C11H13ON4Cl (P1); r2SCAN+rVV10; field gradient Vzz (O): 15.8 ×10²¹ V/m²; field gradient's asymmetry (O): 0.90; quadrupole coupling size (O): 9.81 MHz; highest NQR line (O): 2.64 MHz; field gradient Vzz (Cl): 34.4 ×10²¹ V/m²; field gradient's asymmetry (Cl): 0.10
monoclinic MoVSb4 (#8); r2SCAN; quadrupole coupling size (Mo): 3.29 MHz; highest NQR line (Mo): 0.870 MHz